Computed values

Formula & Space group & System & Functional & Remark & Result \\
\hline
amorphous InGaZnO4 (cooled at 270 K/ps) & - & O atom (bonded to 1 In and 2 Zn; to 2 In and 2 Zn without the defect; 2.52 Å from the defect) at an O vacancy holding one H (charge -1; as H on metal; the missing O was bonded to 1 In, 1 Ga and 2 Zn; nearest metals Ga at 1.9 Å, In at 2.2 Å, Zn at 2.2 Å, Zn at 2.7 Å and Zn at 3.6 Å) & r²SCAN & not checked against measurements; a learned potential made the glass; it may ionize in a larger cell; metals trap two of the electrons, and in HSE06 such forms are almost never as stable as charge +1; without the cell's charged background, about 0.2 eV higher per unit of positive charge; with the core hole its sign may differ & O 1s binding energy shift in the initial-state approximation, relative to the O mean in the pristine film 0.27 eV; initial-state O 1s core-level binding energy shift relative to the same atom in the defect-free structure 0.04 eV \\
amorphous phase of In-Ga-Zn-O with 4:1:1 cation stoichiometry & - & O atom (bonded to 2 In and 2 Zn at 1.97 to 2.29 Å), defect-free, melt-quenched sample 2 & r2SCAN with semicore states & such values missed their lab check; a learned potential made the glass; the sign means little, as η is near 1 & ¹⁷O quadrupole coupling constant (C_Q) -3.18 MHz \\
OH-terminated α-Al$_2$O$_3$(0001) with 15.3 bridging OH nm⁻² & - & band of the Al-O stretch of OH bonded to two Al (3 modes per cell) at the reacting site after the step O-H* + Hf(MeCp)2Me(OMe) → O-Hf(MeCp)2(OMe)* + CH4, slab model with a cell area of 1.4 nm² & GGA-PBEsol & not checked against measurements; the product may have lower forms; rough, from few k-points & in-plane IR intensity per cell (x + y) 1000 km/mol \\
monoclinic HfO2 & P21/c & interstitial H next to interstitial O, charge 0, spin 1/2, about C1 symmetry, nucleus: O with 1 H at 0.97 Å and 3 Hf at 2.26 to 2.38 Å, part of the defect, 2.02 Å from the atom with the most spin & r2SCAN on HSE06 geometries & this charge is never the stable one; in a test radical the isotropic part was over 25% off the all-electron value & ¹⁷O hyperfine coupling (A$_{xx}$ + A$_{yy}$ + A$_{zz}$)/3 -82.7 MHz; A$_{dip}$(¹⁷O) (A∥ = A$_{iso}$ + 2A_dip) -44.9 MHz \\
elemental silicon (Si) & - & Tc$_{\mathrm{i}}$, charge -1, spin 1, about Td symmetry, nucleus: Si with 4 Si at 2.35 to 2.38 Å and 1 Tc at 2.72 Å, 2.72 Å from the atom with the most spin, mean of 6 alike & r2SCAN on HSE06 geometries & sensitive to the k-mesh; the isotropic part lacks core polarization & ²⁹Si isotropic hyperfine coupling constant 12.9 MHz; A$_{dip}$(²⁹Si) (A∥ = A$_{iso}$ + 2A_dip) -0.53 MHz \\
3C-silicon carbide & F$\bar{4}$3m, cubic & Er replacing C & HSE & a charge may not be stable; not checked against measurements & q$_{max}$ (stable charge states) 4 e \\
amorphous SiO2 with 4.1 OH per nm² & - & reaction [C6H4N3]* + HfCp(NMe2)3 → NMe2* + [C6H4N3]Hf(C5H5)(NMe2)2 (HfCp(NMe2)3 = (cyclopentadienyl)tris(dimethylamido)hafnium) at a full inhibitor layer of benzotriazole (bound by benzotriazole + OH* → C6H4N3* + H2O; 2.1 per nm²), 1.45 nm² cell, gas at 10 Pa & transition-state theory on ωB97M-V//r2SCAN+rVV10 & not checked against measurements; an unconfirmed saddle; one patch of a glass that a learned potential made; the separated products may be too high; the slab has a lower form; with estimated vibrations & log10 of the net rate per site in s⁻¹ at 150 °C, ignoring competing reactions -5.8; log10 of the net rate per site in s⁻¹ at 250 °C, ignoring competing reactions -5.7; log10 of the net rate per site in s⁻¹ at 350 °C, ignoring competing reactions -5.6 \\
reaction Ru(cymene)(tmm)(g) + 14 O2(g) → Ru(s) + 14 CO2(g) + 10 H2(g) & - & cymene: p-cymene, tmm: trimethylenemethane & ωB97M-V with measured sublimation enthalpies & this method missed its lab check & ΔH$_r$ at 298 K -57.63 eV \\
tetragonal P42/nmc Hf$_{0.5}$Zr$_{0.5}$O$_2$ with Al and P substituting 9.38% and 9.38% of the cations, respectively & - & unstressed, disorder represented by a single Hf$_{13}$Zr$_{13}$Al$_3$P$_3$O$_{64}$ quasirandom cell & r²SCAN & not checked against measurements; the tetragonal cell is distorted, and is tetragonal only on average & one third of the trace of the optical dielectric tensor 4.55 \\
non-crystalline Si$_3$N$_4$ with 4.3 surface NH$_2$ and 4.3 surface NH per square nanometer & - & reaction C3H8Cl2NSi* + H* → C3H9Cl2NSi at a full inhibitor layer of trichloro(propyl)silane (bound by Si(nPr)Cl3 + H* → SiC3H7Cl2* + HCl; 2.6 per nm²), 1.16 nm² periodic slab model & HSE06-D3(BJ)//r2SCAN+rVV10 & r2SCAN+rVV10 missed its lab check on layers' densities and losses; its edge-sharing tetrahedra may be unusually reactive; one patch of a glass that a learned potential made; other bonds change too; the slab has a lower form & ΔE$_{rxn}$ to the adsorbed products 2.31 eV; E$_{rxn}$, separated final state 3.37 eV; desorption energy E$_{des}$ of the gas-phase product 1.06 eV \\
bare molybdenum(110) & - & (1-ethyl-1,4-cyclohexadiene)(ethylbenzene)ruthenium adsorbed, 10 Pa gas pressure, 1.12 nm² cell & transition-state theory on r2SCAN+rVV10 & crowded by its periodic images; the adsorbed molecule has a nearly broken bond & base-10 logarithm of the equilibrium fractional coverage of the intact adsorbate at 250 °C, without reactions 0.0 \\
TaSi2 & P6222 & Na migration by the vacancy mechanism, on Si's site, paired with a vacancy of Si & RPBE on r2SCAN geometries & not checked against measurements & E$_b$(solute–vacancy), with E$_b$ > 0 for attraction 0.50 eV \\
the Σ31 (7-32)[11-2] symmetric tilt grain boundary in rock-salt TiN & - & - & RPBE & not checked against measurements & grain boundary energy 2.286 J m⁻² \\
(100) face of bare copper & - & ordered monolayer of the phosphonic acid C12H27O3P (R-PO(OH)2 → RPO3* + H2, R = dodecyl), 4.51 molecules per square nanometre, with 2 in the computational cell & r2SCAN+rVV10 on rev-vdW-DF2 geometries & this kind of calculation missed its lab check; such changes were mostly too negative & Φ$_{coated}$ − Φ$_{uncoated}$ 0.07 eV \\
gas-phase dissociative electron attachment e⁻ + SiH(NHtBu) → SiH⁻ + NHtBu & - & - & ωB97M-V//ωB97X-D3(BJ) & not checked against measurements & thermochemical reaction threshold ΔE(0 K) 3.25 eV \\
amorphous TiO2 with 4.1 OH per nm² & - & reaction O-H* + HfCl4 → O-HfCl3* + HCl at a full inhibitor layer of aniline (bound by aniline + OH* → C6H6N* + H2O; 2.7 per nm²), 1.46 nm² cell, gas at 10 Pa & transition-state theory on rev-vdW-DF2//r2SCAN+rVV10 & not checked against measurements; from a constrained structure, not a true saddle; one patch of a glass that a learned potential made; with estimated vibrations & log10 of the net rate per site in s⁻¹ at 350 °C, ignoring competing reactions 4.1 \\
gas-phase dissociative ionization e⁻ + SiCl2(py) → SiCl2⁺ + pyridine + 2 e⁻ & - & py: pyridine & ωB97M-V//ωB97X-D3(BJ) & not checked against measurements & thermochemical reaction threshold ΔE(0 K) 10.62 eV \\
a free-standing (001) film of 2 cation layers cut from polar orthorhombic (Pca21) ZrO2 & - & polar axis c, with 1 × (F⁻ added on the positive face and O replaced by F on the negative face) per 27 Å² cell, faces named by its polarization as cut & PBEsol on r2SCAN+rVV10 geometries & not checked against measurements; the film left that phase as it relaxed, and what it became depends on the search & excess energy normalised to surface area, averaged over both sides, taking the crystal and free HF and H$_2$O at 0 K as zero 0.732 J m⁻²; ΔE vs. bulk m-phase (P21/c) and free HF and H$_2$O at 0 K 662.5 meV per cation; vacuum level of the positively polarized surface relative to the negatively polarized surface 0.81 eV \\
freestanding (100)-oriented tetragonal Hf$_{0.5}$Zr$_{0.5}$O$_2$ (P42/nmc) thin film with a thickness of 8 cation layers & - & bare slab biaxially strained by +3%, Hf and Zr on alternating cation planes, indices based on a 3.6 × 3.6 × 5.2 Å unit cell & r2SCAN+rVV10 & not checked against measurements; it may have no barrier to the lower form; only metastable & surface stress f$_{xx}$ (x along the 5.34 Å cell edge, tensile > 0) 1.05 N/m; transverse surface stress (90° to the 5.34 Å cell axis, tensile > 0) 0.63 N/m; magnitude of the surface shear stress along the 5.34 Å cell edge 0.74 N/m \\
Si-terminated bare CoSi$_2$(111) surface (outermost trilayer Si-Co-Si) & - & C atom (bonded to 2 H, C and S) of intact adsorbed EtSH, adsorption density 0.91 nm⁻² & RPBE ΔSCF on r2SCAN+rVV10 geometries & its lab check passed, but had no case like this & binding energy E$_b$ of the carbon 1s level with respect to the Fermi energy after calibration to one experimental line 284.85 eV \\
isolated neutral N–Au diatomic system & - & different orbitals for different spins, lowest state found & scalar-relativistic r2SCAN & - & mean-square total spin ⟨S²⟩ at a distance of 0.2 Å 0.00; mean-square total spin ⟨S²⟩ at a distance of 0.25 Å 0.00; mean-square total spin ⟨S²⟩ at a distance of 0.3 Å 0.00; mean-square total spin ⟨S²⟩ at a distance of 0.35 Å 0.00; mean-square total spin ⟨S²⟩ at a distance of 0.4 Å 0.00; mean-square total spin ⟨S²⟩ at a distance of 0.45 Å 2.01 \\
heavily doped Si (Fd-3m) with Ge substituting for 1.56% of the host atoms (7.7×10²⁰ cm⁻³) & - & regularly spaced neutral dopants, constrained to the pristine r2SCAN cell, no SO coupling & r²SCAN & not checked against measurements & dopant scattering strength for electrons 0.04 eV from the band edge at scattering vector 0.58 Å⁻¹, as rms matrix element times cell volume 12 eV Å³ \\
Cu$_2$O(100) with a bridging OH density of 5.6 nm⁻², as a model of the native oxide on Cu & - & reaction O-H* + Ru(cymene)(chd) → O-Ru(cymene)(chd·H)* (Ru(cymene)(chd) = (1,3-cyclohexadiene)(p-cymene)ruthenium), 10 Pa gas pressure, 1.43 nm² cell & transition-state theory on HSE06-D3(BJ)//r2SCAN+rVV10 & r2SCAN+rVV10 missed its lab check on sticking probabilities; a lower path may exist & log10 of the backward rate constant (s⁻¹) at 250 °C 7.7 \\
the reaction Al(C2H5)2* → Al(C2H5)* + C2H5* on Al/Ir-terminated IrAl(110) & - & - & rev-vdW-DF2 & this method missed its lab check & activation energy (E$_a$) relative to the adsorbed reactant state 0.36 eV \\